Calculated properties

Q: What does DFT-r2SCAN give for Al3Au4Zr2 in Cmce, No. 64?
A: The zirconium 4d density of states at the Fermi energy per eV per zirconium atom is 1.34, the gold 5d density of states at the Fermi energy per eV per gold atom is 0.12 and the aluminum 3p density of states at the Fermi energy per eV per aluminum atom is 0.28.

Task: estimate the DFT-r2SCAN result for Ag6SbF12 in R-3, No. 148.
Answer: silver 4d density of states at the Fermi energy per eV per silver atom 0.76, antimony 5s density of states at the Fermi energy per eV per antimony atom 0.006, antimony 5p density of states at the Fermi energy per eV per antimony atom 0.005 and fluorine 2p density of states at the Fermi energy per eV per fluorine atom 0.15